First-principles data

MgN₈Na₄U₃ [R-3m, no. 166] was studied in r²SCAN, where its hole effective mass in the ab plane equals 4.1 m_e and its mh* along c equals 33 m_e. F₄MgNa₂ [Pbam, no. 55] was studied in r²SCAN, where its hole effective mass along the b axis equals 5.8 m_e, its mh* along c equals 8.0 m_e and its mh* along a equals 8.9 m_e. BaF₆NaPd [C2, no. 5] was studied in r²SCAN, where its effective mass of holes in a direction inclined at 21° to [10−1] equals 12 m_e and its hole effective mass along the b axis equals 22 m_e. Bi₂PdRuZr₂ [I-42d, no. 122] was studied in r²SCAN, where its hole effective mass in the ab plane equals 0.59 m_e and its mh* along c equals 0.58 m_e. Within r²SCAN, Y2MnScS6 [P21/c] is found to have a hole effective mass along the b axis of 2.7 m_e, a valence-band hole effective mass at an angle of 8° to a of 4.7 m_e and a m* of holes at 8° from the normal to (001) of 8.8 m_e. Within r²SCAN+rVV10, PbSCl [C2/m] is found to have a mh* (2° from a*) of 0.42 m_e, a hole effective mass along the b axis of 1.2 m_e and a hole effective mass at 2° from the c axis of 1.4 m_e. Within r²SCAN, NaLiAlF5 [C2/c] is found to have a mh* (10° from a*) of 6.5 m_e, a hole effective mass along the b axis of 6.5 m_e and a hole effective mass at 10° from the c axis of 22 m_e. Within r²SCAN, O₁₂P₄Rb₂Sr [I-4, no. 82] is found to have a hole effective mass in the ab plane of 44 m_e and a mh* along c of 14 m_e. Al₂CaO₁₀Si₃ [Cc, no. 9] was studied in r²SCAN, where its hole effective mass at 2° from the c axis equals 5.0 m_e. AuNaS [Ccce, no. 68] was studied in r²SCAN, where its mh* along c equals 1.8 m_e, its hole effective mass along the b axis equals 2.9 m_e and its mh* along a equals 9.4 m_e. Within r²SCAN+rVV10, C₉H₁₁Br₂NO₅ [P-1, no. 2] is found to have a hole effective mass at 5° from the b axis of 1.6 m_e, an effective mass of holes in a direction inclined at 22° to [1−11] of 17 m_e and an effective mass of holes in a direction inclined at 21° to [10−1] of 22 m_e. Within r²SCAN, AcGeO₄Rb [P2₁/m, no. 11] is found to have a hole effective mass along the b axis of 0.95 m_e and a valence-band hole effective mass at an angle of 2° to a of 6.7 m_e. Na₃Se₄U [Cmmm, no. 65] was studied in r²SCAN+rVV10, where its hole effective mass along the b axis equals 2.4 m_e, its mh* along c equals 4.3 m_e and its mh* along a equals 4.6 m_e. InCrS3 [Cmc21] was studied in r²SCAN+rVV10, where its hole effective mass along the b axis equals 0.40 m_e, its mh* along c equals 1.5 m_e and its mh* along a equals 1.8 m_e. AlLi₂Te₄Tl [I-4, no. 82] was studied in r²SCAN+rVV10, where its hole effective mass in the ab plane equals 0.87 m_e and its mh* along c equals 0.76 m_e. BaTa2O6 [C2/m] was studied in r²SCAN, where its m* of holes at 6° from the normal to (001) equals 0.84 m_e, its valence-band hole effective mass at an angle of 6° to a equals 2.3 m_e and its hole effective mass along the b axis equals 6.8 m_e. Ba₃BeN₂O [P4/mmm, no. 123] was studied in r²SCAN, where its hole effective mass in the ab plane equals 0.78 m_e and its mh* along c equals 3.4 m_e. manganese(II) tetrafluoroborate [C2/m, no. 12] was studied in r²SCAN+U+rVV10, where its mh* along c equals 3.8 m_e. CdZnTe2 [Cm] was studied in r²SCAN+rVV10, where its hole effective mass along the b axis equals 0.43 m_e, its hole effective mass at 23° from the c axis equals 0.90 m_e and its mh* (23° from a*) equals 1.1 m_e. Within r²SCAN+U, Cl₁₀Cs₃SU₂ [I4/mmm, no. 139] is found to have a mh* along c of 8.6 m_e. Within r²SCAN+rVV10, C2H8ONI [P-1] is found to have a mh* along a of 0.67 m_e and an effective hole mass at 15 degrees from the direction perpendicular to the a–c plane of 50 m_e. NaSr2InCl8 [P2/m] was studied in r²SCAN+rVV10, where its valence-band hole effective mass at an angle of 20° to a equals 5.0 m_e, its m* of holes at 20° from the normal to (001) equals 15 m_e and its hole effective mass along the b axis equals 16 m_e. Ba₂F₈KLa [I-4m2, no. 119] was studied in r²SCAN, where its hole effective mass in the ab plane equals 10 m_e. BiP3O9 [P21/c] was studied in r²SCAN, where its effective mass of holes in a direction inclined at 3° to [10−1] equals 1.6 m_e, its mh* (23° from a*) equals 1.8 m_e and its hole effective mass along the b axis equals 10 m_e.